DFT results

LiNbRuSn [F$\bar{4}$3m, #216]; r²SCAN shifted to the HSE06 gap; direct absorption at 589 nm: 73 per μm; efficiency of an ideal solar cell 0.5 μm thick by direct absorption: 13.5 %
YScRuIn [P4mm, #99]; r2SCAN; bulk modulus: 91 GPa